With transition-state theory on r2SCAN+rVV10, we obtain for MoOF4 adsorbed on a full inhibitor layer of aniline (bound by aniline → C6H6N* + ½ H2; 2.0 per nm²) on bare W(110) (1.48 nm² cell, gas at 10 Pa) (remark: not checked against measurements; with estimated vibrations) a base-10 logarithm of the equilibrium fractional coverage of the intact adsorbate at 400 °C, without reactions of 0.0.